a-GaZnO (Ga:Zn = 1:5), O vacancy (charge +1; the missing O was bonded to 1 Ga and 3 Zn; nearest metals Ga at 1.5 Å, Zn at 1.9 Å, Zn at 2.2 Å, Zn at 2.3 Å and Zn at 3.4 Å); LAK on r2SCAN geometries (remark: not checked against measurements; a learned potential made the glass; this form is never the stable one in HSE06); rms width of the whole ESR spectrum from In, Ga and H hyperfine coupling 42.9 mT; standard deviation of the full EPR spectrum due to In, Ga and H hyperfine splittings excluding the largest-contributing nucleus 0.3 mT; normalized participation ratio of the spin density (~150-atom cell) 0.058